Calculated properties

## zinc-blende boron phosphide
PBE results
shear modulus (VRH average): 161.7 GPa
VRH Young's modulus: 364.2 GPa
elastic modulus C11: 339.6 GPa
elastic modulus C12: 73.94 GPa
elastic modulus C44: 184.4 GPa
measured: shear modulus 136 GPa, Young's modulus 324 GPa, C11 315 GPa (zincblende), C12 100 GPa (zincblende, 298 K, Brillouin scattering), C44 160 GPa (zincblende, 298 K, Brillouin scattering)

## Cs4PtNiH4 (P4/mmm)
MACE-MPA-0 (machine-learned potential) results
shear modulus (VRH average): 6.40 GPa
VRH Young's modulus: 16.27 GPa
elastic modulus C11: 25.79 GPa
elastic modulus C12: 10.84 GPa
elastic modulus C13: 3.64 GPa
elastic modulus C33: 20.69 GPa

## ordered In0.5Ga0.5AlS3 (No. 146)
MACE-MPA-0 (machine-learned potential) results
shear modulus (VRH average): 33.50 GPa
VRH Young's modulus: 88.98 GPa
elastic modulus C11: 142.6 GPa
elastic modulus C12: 72.73 GPa
elastic modulus C13: 50.57 GPa
elastic modulus C33: 144.2 GPa

## YGa2 (No. 191)
PET-MAD-S 1.6 (machine-learned potential) results
shear modulus (VRH average): 46.27 GPa
VRH Young's modulus: 115.0 GPa
elastic modulus C11: 165.2 GPa
elastic modulus C12: 52.54 GPa
elastic modulus C13: 49.61 GPa
elastic modulus C33: 80.47 GPa